Computed values

Sn₂Cu₉Mg (P4̄m2) was studied in r2SCAN, Reuss's bound at 300 K, where its r2SCAN-calculated K_Reuss at 300 K equals 112.0 GPa. Within r2SCAN, Reuss's bound at 300 K, D019 WCo3 (P63/mmc) is found to have a r2SCAN-calculated K_Reuss at 300 K of 237.7 GPa. tricopper silicide (P6₃/mmc) was studied in r2SCAN, Reuss's bound at 300 K, where its r2SCAN-calculated K_Reuss at 300 K equals 151.3 GPa. B-tantalum(V) oxide was studied in r2SCAN, Reuss's bound at 300 K, where its r2SCAN-calculated K_Reuss at 300 K equals 127.5 GPa.